Relaxed structures from a DFT study of the Ga vacancy at the P core of the 30° Shockley partial in GaP (F-43m)

They can include metastable forms and reference structures, such as a clean host or a free molecule. Learned potentials proposed many of the starting structures, and made any amorphous part.

The defect in the dipole's cell (Ga287P288, charge +3), relaxed in r2SCAN:
575
Lattice="20.6184 -18.908 0.9328 19.5518 18.908 -0.8187 0 0 15.4207" pbc="T T T"
P 12.018 9.037 -0.348
Ga 27.624 9.837 -0.268
P 16.532 5.897 -0.184
Ga 25.432 6.689 -0.18
P 18.744 9.041 -0.158
P 25.413 9.046 -0.189
Ga 14.26 9.82 -0.233
P 14.287 12.19 -0.21
P 21.067 2.744 -0.067
Ga 23.277 3.537 -0.079
P 23.222 5.895 -0.138
Ga 18.764 6.68 -0.144
Ga 20.972 9.828 -0.146
P 20.984 12.193 -0.111
Ga 16.53 12.969 -0.133
Ga 23.207 12.987 -0.134
P 16.591 15.333 -0.054
Ga 21.187 0.387 0.042
P 23.253 15.359 -0.045
Ga 18.834 16.135 -0.02
Ga 25.818 -2.763 0.249
Ga 12.534 -2.805 0.255
P 28.168 -6.689 0.394
P 30.428 -3.475 0.419
Ga 10.323 -6.023 0.475
Ga 30.407 -5.87 0.491
P 10.347 -3.672 0.463
P 8.08 -6.721 0.584
Ga 5.916 -2.737 0.725
Ga 32.696 -2.713 0.816
P 39.621 -0.403 1.048
P 6.073 -0.328 1.033
Ga 3.842 0.436 0.998
Ga 37.416 0.405 1.095
P 32.847 -0.353 1.19
P 4.04 2.783 1.158
Ga 6.301 3.501 1.2
P 6.39 5.865 1.333
Ga 33.161 3.624 1.44
P 33.201 5.966 1.477
Ga 8.638 6.636 1.486
P 10.898 2.651 1.565
P 30.951 2.897 1.625
P 13.136 5.852 1.642
Ga 28.745 6.751 1.633
P 28.742 9.093 1.645
Ga 10.892 9.835 1.556
Ga 11.275 0.341 1.711
Ga 13.183 3.482 1.707
P 26.553 5.914 1.739
Ga 15.384 6.654 1.728
P 15.377 9.022 1.707
Ga 24.297 9.815 1.749
P 17.72 2.746 1.829
Ga 19.944 3.532 1.85
Ga 26.594 3.556 1.808
P 19.882 5.89 1.792
Ga 22.103 6.675 1.79
P 22.078 9.036 1.779
Ga 17.615 9.811 1.765
P 17.636 12.177 1.797
P 24.289 12.178 1.783
Ga 19.867 12.968 1.823
P 28.883 -0.397 1.934
P 24.396 2.749 1.853
P 19.917 15.332 1.902
Ga 22.139 16.138 1.896
P 15.656 -0.406 2.001
P 22.313 -0.407 1.982
Ga 17.87 0.394 1.979
Ga 24.513 0.391 1.97
P 18.005 -16.139 2.111
Ga 20.23 -15.337 2.081
P 20.236 -3.545 2.099
Ga 15.799 -2.761 2.115
Ga 22.457 -2.764 2.111
P 20.293 -12.979 2.159
Ga 15.868 -12.172 2.219
Ga 22.523 -12.191 2.169
P 15.871 -9.821 2.241
P 22.549 -9.833 2.198
Ga 24.787 -9.063 2.244
Ga 18.094 -9.04 2.198
P 18.072 -6.684 2.179
P 24.779 -6.699 2.219
Ga 20.295 -5.902 2.166
P 13.593 -3.569 2.2
P 26.971 -3.548 2.21
Ga 30.932 0.636 2.238
Ga 13.63 -5.926 2.256
Ga 27.013 -5.914 2.292
Ga 29.196 -2.728 2.261
P 29.279 -9.889 2.389
Ga 11.421 -9.07 2.375
P 11.416 -6.72 2.408
P 31.535 -6.687 2.448
Ga 9.212 -3.246 2.424
Ga 6.957 -5.995 2.534
Ga 33.785 -5.926 2.641
P 6.961 -3.605 2.608
P 33.842 -3.556 2.719
Ga 36.107 -2.781 2.815
P 2.711 -0.401 2.868
P 7.298 0.272 2.903
Ga 0.513 0.413 2.902
P 36.333 -0.418 3.009
Ga 34.148 0.375 3.083
P 7.399 2.565 3.147
P 34.249 2.761 3.312
P 9.742 5.76 3.44
Ga 32.097 6.735 3.425
Ga 9.736 3.347 3.473
P 29.858 6.031 3.55
Ga 11.991 6.616 3.549
P 12.004 9.005 3.505
Ga 29.877 3.711 3.562
Ga 14.249 9.8 3.622
Ga 27.625 9.831 3.595
P 14.277 12.174 3.644
P 14.324 2.721 3.676
P 27.726 2.763 3.716
Ga 16.574 3.516 3.733
P 16.516 5.877 3.671
P 23.224 5.894 3.718
Ga 18.752 6.667 3.71
Ga 25.435 6.688 3.672
P 18.735 9.03 3.697
P 25.411 9.044 3.668
Ga 20.964 9.819 3.71
P 20.976 12.185 3.742
Ga 16.52 12.958 3.726
Ga 23.199 12.976 3.729
P 21.072 2.744 3.788
Ga 23.281 3.535 3.774
P 16.578 15.323 3.809
P 23.246 15.348 3.798
Ga 18.815 16.128 3.842
P 12.096 -0.45 3.882
P 19.006 -0.403 3.902
P 25.611 -0.408 3.924
Ga 14.408 0.37 3.854
Ga 21.212 0.389 3.902
Ga 27.797 0.384 3.872
P 21.32 -16.132 4.005
Ga 23.55 -15.321 4.02
P 16.911 -3.548 4.044
Ga 19.123 -2.759 4.019
Ga 16.906 -15.337 4.055
P 16.964 -12.977 4.127
P 23.632 -12.97 4.102
Ga 19.187 -12.188 4.095
P 19.202 -9.829 4.122
Ga 21.43 -9.046 4.122
P 21.414 -6.687 4.103
Ga 16.965 -5.904 4.109
Ga 23.646 -5.914 4.131
P 23.59 -3.554 4.06
Ga 12.463 -2.779 4.104
Ga 25.814 -2.762 4.101
Ga 25.879 -12.21 4.165
P 25.917 -9.844 4.184
Ga 14.766 -9.048 4.181
P 14.749 -6.696 4.169
P 28.173 -6.682 4.242
P 30.443 -3.456 4.247
P 12.55 -9.835 4.271
Ga 28.16 -9.063 4.287
Ga 30.412 -5.853 4.335
Ga 10.28 -5.968 4.351
P 10.266 -3.565 4.42
P 8.062 -6.722 4.454
Ga 5.918 -2.772 4.573
Ga 32.733 -2.748 4.647
P 6.063 -0.359 4.658
Ga 31.015 0.63 4.734
Ga 3.815 0.435 4.786
P 39.587 -0.409 4.927
P 33.066 -0.415 5.026
Ga 37.398 0.404 4.973
P 4.035 2.778 5.015
Ga 6.293 3.508 5.092
P 6.385 5.874 5.153
Ga 33.193 3.629 5.258
P 33.213 5.97 5.329
Ga 8.639 6.632 5.332
P 30.999 2.878 5.428
Ga 10.891 9.836 5.405
P 10.928 2.647 5.481
P 13.141 5.859 5.505
Ga 28.746 6.748 5.497
P 28.743 9.087 5.511
Ga 13.185 3.493 5.578
Ga 26.599 3.554 5.625
P 19.878 5.886 5.645
P 26.553 5.912 5.593
Ga 15.386 6.658 5.584
Ga 22.1 6.671 5.642
P 15.377 9.023 5.562
P 22.072 9.029 5.634
Ga 17.615 9.81 5.621
Ga 24.29 9.81 5.604
P 24.282 12.167 5.642
P 17.717 2.744 5.678
P 24.402 2.749 5.708
Ga 19.942 3.529 5.7
P 17.634 12.175 5.653
Ga 19.864 12.966 5.678
Ga 22.137 16.136 5.749
P 15.631 -0.409 5.772
P 29.085 -0.341 5.77
Ga 17.851 0.389 5.783
Ga 24.522 0.392 5.839
P 19.915 15.33 5.754
Ga 20.222 -15.331 5.944
P 22.32 -0.405 5.853
P 17.999 -16.137 5.965
P 20.291 -12.974 6.017
Ga 22.52 -12.182 6.031
P 18.074 -6.681 6.04
Ga 20.298 -5.9 6.025
P 13.582 -3.565 6.023
P 20.24 -3.543 5.961
Ga 15.786 -2.761 5.954
Ga 22.461 -2.763 5.969
Ga 11.143 0.334 5.96
Ga 15.878 -12.168 6.069
P 15.876 -9.817 6.101
P 22.551 -9.824 6.054
Ga 24.79 -9.053 6.099
Ga 18.097 -9.037 6.056
P 24.789 -6.687 6.072
Ga 13.63 -5.923 6.094
Ga 27.027 -5.899 6.141
P 26.999 -3.528 6.054
Ga 29.231 -2.692 6.091
P 29.278 -9.891 6.234
Ga 11.425 -9.088 6.206
P 11.426 -6.745 6.225
P 31.532 -6.685 6.295
Ga 6.939 -5.97 6.4
Ga 9.136 -2.898 6.425
Ga 33.785 -5.938 6.5
P 6.931 -3.614 6.483
P 33.841 -3.569 6.579
Ga 36.101 -2.78 6.68
P 2.727 -0.401 6.699
Ga 0.526 0.409 6.745
Ga 7.074 0.432 6.719
P 36.315 -0.414 6.901
Ga 34.143 0.436 6.938
P 9.138 -0.6 7.046
P 7.452 2.747 7.02
P 34.257 2.792 7.162
Ga 9.76 3.462 7.33
P 9.764 5.84 7.301
Ga 32.099 6.745 7.272
Ga 29.881 3.637 7.354
P 29.879 5.978 7.397
Ga 12.009 6.658 7.406
P 12.015 9.036 7.359
P 14.368 2.736 7.532
P 16.529 5.894 7.527
Ga 25.431 6.683 7.523
P 25.408 9.038 7.522
Ga 14.26 9.814 7.48
Ga 27.617 9.834 7.451
P 14.286 12.184 7.504
P 21.067 2.743 7.641
P 27.718 2.786 7.564
Ga 16.594 3.538 7.587
Ga 23.278 3.535 7.623
P 23.219 5.892 7.572
Ga 18.76 6.674 7.565
P 18.736 9.033 7.553
Ga 20.962 9.816 7.565
P 20.966 12.177 7.6
Ga 16.528 12.964 7.584
Ga 23.184 12.962 7.584
P 18.963 -0.398 7.747
Ga 14.618 0.391 7.72
Ga 27.896 0.438 7.656
P 16.588 15.33 7.667
P 23.205 15.322 7.658
Ga 18.831 16.132 7.704
P 12.461 -0.451 7.764
P 25.699 -0.397 7.764
Ga 21.182 0.386 7.751
P 21.32 -16.135 7.861
Ga 16.924 -15.328 7.913
Ga 23.55 -15.327 7.888
P 16.892 -3.54 7.896
P 23.61 -3.542 7.914
Ga 19.109 -2.753 7.871
Ga 25.84 -2.757 7.947
P 16.969 -12.971 7.984
P 23.634 -12.974 7.955
Ga 19.192 -12.183 7.954
Ga 25.884 -12.221 8.017
P 19.208 -9.825 7.979
P 25.918 -9.85 8.034
Ga 14.758 -9.04 8.035
Ga 21.435 -9.04 7.98
P 14.733 -6.685 8.025
P 21.424 -6.681 7.959
Ga 16.953 -5.898 7.964
Ga 23.656 -5.905 7.984
Ga 12.497 -2.81 7.967
P 12.535 -9.816 8.134
Ga 28.16 -9.069 8.138
P 28.171 -6.685 8.094
P 30.426 -3.469 8.099
Ga 10.314 -6.058 8.182
Ga 30.409 -5.869 8.189
P 10.35 -3.744 8.191
P 8.067 -6.729 8.301
Ga 5.852 -2.782 8.436
Ga 32.699 -2.783 8.492
P 5.895 -0.407 8.562
Ga 3.747 0.435 8.671
P 32.969 -0.408 8.82
P 39.622 -0.407 8.797
Ga 37.423 0.405 8.837
P 4.05 2.781 8.871
Ga 6.32 3.546 8.944
P 6.383 5.904 9.028
Ga 33.22 3.645 9.114
Ga 30.986 0.641 9.226
P 33.211 5.979 9.181
Ga 8.639 6.658 9.197
P 9.21 -0.593 9.315
P 10.987 2.701 9.303
P 30.993 2.923 9.308
Ga 28.756 6.735 9.339
Ga 10.896 9.844 9.263
Ga 13.218 3.533 9.421
P 13.164 5.892 9.356
P 26.556 5.918 9.447
Ga 15.402 6.678 9.441
P 15.388 9.04 9.421
P 28.745 9.082 9.362
P 17.725 2.749 9.537
Ga 26.591 3.564 9.485
P 19.883 5.893 9.501
Ga 22.103 6.678 9.498
P 22.079 9.036 9.489
Ga 17.623 9.82 9.478
Ga 24.296 9.821 9.458
P 17.64 12.184 9.512
P 24.297 12.178 9.49
Ga 19.871 12.971 9.539
Ga 11.315 0.376 9.624
P 24.401 2.75 9.558
Ga 19.946 3.535 9.556
P 19.922 15.333 9.62
Ga 22.147 16.138 9.616
P 15.661 -0.4 9.695
P 22.339 -0.402 9.684
P 28.995 -0.387 9.688
Ga 17.869 0.395 9.675
Ga 24.55 0.394 9.667
P 18.006 -16.137 9.826
Ga 20.231 -15.334 9.804
P 20.243 -3.539 9.808
Ga 15.787 -2.756 9.823
Ga 22.467 -2.76 9.819
P 20.295 -12.976 9.874
Ga 15.882 -12.165 9.924
Ga 22.526 -12.186 9.889
P 22.553 -9.827 9.911
Ga 18.098 -9.035 9.909
P 18.076 -6.679 9.889
P 24.789 -6.689 9.927
Ga 20.3 -5.897 9.876
P 13.583 -3.563 9.908
P 26.995 -3.535 9.916
P 15.875 -9.816 9.951
Ga 24.792 -9.056 9.953
Ga 13.619 -5.919 9.963
Ga 27.026 -5.908 9.998
Ga 9.197 -2.875 10.038
Ga 29.239 -2.755 9.976
P 29.279 -9.871 10.094
Ga 11.419 -9.064 10.09
P 11.408 -6.717 10.125
P 31.533 -6.679 10.154
Ga 6.956 -5.944 10.243
P 6.979 -3.592 10.301
Ga 33.785 -5.929 10.355
P 33.832 -3.554 10.433
Ga 7.217 0.393 10.383
Ga 36.098 -2.781 10.532
P 2.739 -0.403 10.608
Ga 0.54 0.409 10.642
P 36.276 -0.408 10.74
Ga 34.101 0.454 10.792
P 7.503 2.714 10.846
P 34.249 2.804 11.026
P 9.776 5.842 11.149
Ga 32.103 6.735 11.136
Ga 9.79 3.457 11.161
P 12.019 9.041 11.216
Ga 29.845 3.655 11.262
P 29.875 5.986 11.257
Ga 12.017 6.663 11.258
Ga 14.261 9.825 11.336
Ga 27.628 9.857 11.302
P 14.361 2.749 11.387
P 27.695 2.786 11.429
Ga 16.595 3.537 11.444
P 16.533 5.895 11.383
P 23.226 5.901 11.426
Ga 18.764 6.679 11.421
Ga 25.436 6.699 11.38
P 18.745 9.039 11.408
P 25.417 9.056 11.376
Ga 20.972 9.826 11.42
P 14.282 12.197 11.363
Ga 16.527 12.972 11.439
Ga 23.21 12.981 11.434
P 21.073 2.748 11.495
Ga 23.28 3.543 11.478
P 20.988 12.189 11.454
P 16.582 15.338 11.525
P 23.271 15.345 11.508
P 12.277 -0.414 11.638
P 19.013 -0.399 11.598
P 25.659 -0.407 11.629
Ga 14.502 0.4 11.59
Ga 21.216 0.392 11.596
Ga 27.834 0.444 11.587
Ga 18.827 16.135 11.559
P 21.33 -16.134 11.721
Ga 23.567 -15.332 11.738
P 16.909 -3.547 11.748
Ga 19.122 -2.756 11.724
Ga 16.928 -15.327 11.771
P 16.966 -12.97 11.841
P 23.638 -12.976 11.816
Ga 19.193 -12.184 11.81
P 19.205 -9.825 11.834
Ga 21.434 -9.041 11.835
P 21.419 -6.682 11.814
Ga 16.96 -5.903 11.816
Ga 23.653 -5.912 11.842
P 23.602 -3.547 11.77
Ga 12.447 -2.765 11.814
Ga 25.832 -2.768 11.812
Ga 25.882 -12.201 11.88
P 25.916 -9.837 11.896
Ga 14.764 -9.047 11.89
P 14.744 -6.697 11.874
P 12.543 -9.832 11.987
Ga 28.159 -9.06 11.998
P 28.168 -6.681 11.955
Ga 10.264 -5.873 12.036
P 30.426 -3.48 11.977
Ga 30.41 -5.878 12.053
P 10.23 -3.489 12.055
P 8.066 -6.693 12.158
Ga 5.944 -2.76 12.277
Ga 32.696 -2.773 12.359
P 6.212 -0.403 12.428
Ga 3.968 0.406 12.492
P 32.936 -0.396 12.688
P 39.589 -0.404 12.658
Ga 37.38 0.408 12.702
P 4.088 2.767 12.712
Ga 6.344 3.531 12.765
P 6.396 5.895 12.869
Ga 33.208 3.642 12.993
P 33.206 5.977 13.047
Ga 8.644 6.661 13.04
Ga 10.897 9.845 13.12
Ga 30.956 0.646 13.166
P 10.961 2.698 13.162
P 30.979 2.929 13.188
P 13.16 5.884 13.213
Ga 28.751 6.74 13.203
P 28.744 9.086 13.208
Ga 13.202 3.519 13.277
P 26.551 5.923 13.302
Ga 15.399 6.675 13.293
P 15.389 9.04 13.273
P 22.085 9.042 13.345
Ga 17.626 9.822 13.331
Ga 24.303 9.831 13.315
P 17.729 2.751 13.392
P 24.389 2.75 13.414
Ga 19.95 3.538 13.412
Ga 26.577 3.57 13.362
P 19.887 5.896 13.356
Ga 22.108 6.682 13.354
P 17.647 12.187 13.362
P 24.309 12.193 13.351
Ga 19.879 12.977 13.387
P 15.692 -0.405 13.494
P 22.312 -0.406 13.547
Ga 17.892 0.396 13.5
Ga 24.511 0.393 13.534
P 19.944 15.341 13.466
Ga 22.176 16.147 13.453
P 28.965 -0.395 13.559
Ga 11.153 0.364 13.566
P 17.998 -16.136 13.686
Ga 20.228 -15.337 13.656
P 20.293 -12.978 13.73
Ga 22.525 -12.187 13.742
P 18.071 -6.681 13.748
Ga 20.295 -5.9 13.734
P 13.584 -3.572 13.723
P 20.237 -3.542 13.668
Ga 15.79 -2.76 13.662
Ga 22.459 -2.763 13.677
Ga 15.878 -12.167 13.785
P 15.872 -9.817 13.811
P 22.551 -9.828 13.766
Ga 24.791 -9.06 13.816
Ga 18.095 -9.037 13.766
P 24.786 -6.694 13.788
Ga 13.628 -5.924 13.801
P 26.987 -3.539 13.779
P 29.282 -9.869 13.948
Ga 11.416 -9.056 13.916
P 11.406 -6.701 13.917
Ga 27.022 -5.912 13.861
Ga 29.23 -2.762 13.851
P 31.533 -6.68 14.016
Ga 6.966 -5.917 14.112
Ga 9.186 -2.721 14.085
Ga 33.78 -5.914 14.216
P 6.996 -3.555 14.197
P 33.819 -3.538 14.304
Ga 36.086 -2.773 14.389
P 2.832 -0.394 14.416
Ga 0.598 0.405 14.457
Ga 7.291 0.401 14.472
P 36.232 -0.401 14.601
Ga 34.037 0.443 14.724
P 7.464 2.751 14.715
P 9.374 -0.504 14.818
P 34.234 2.798 14.899
Ga 9.741 3.478 14.99
P 9.768 5.852 15.003
Ga 32.089 6.747 14.998
P 29.865 5.987 15.113
Ga 12.01 6.66 15.109
P 14.367 2.733 15.241
Ga 29.845 3.649 15.16
P 27.687 2.782 15.282
Ga 16.593 3.541 15.299
P 12.519 -0.463 15.381
Ga 14.666 0.392 15.434
Ga 27.797 0.434 15.445
P 18.972 -0.398 15.468
P 25.623 -0.406 15.472
P 21.34 -16.137 15.565
Ga 16.911 -15.331 15.631
Ga 23.573 -15.338 15.568
P 23.593 -3.551 15.625
P 16.894 -3.543 15.604
Ga 19.111 -2.754 15.581
P 16.961 -12.974 15.698
P 23.643 -12.983 15.663
Ga 19.187 -12.187 15.664
Ga 25.894 -12.233 15.732
P 19.203 -9.829 15.689
Ga 14.755 -9.042 15.747
Ga 21.431 -9.045 15.689
P 14.732 -6.688 15.733
P 21.417 -6.687 15.668
Ga 16.952 -5.901 15.674
Ga 23.647 -5.912 15.698
P 25.92 -9.86 15.755
P 12.529 -9.811 15.836
Ga 28.16 -9.071 15.856
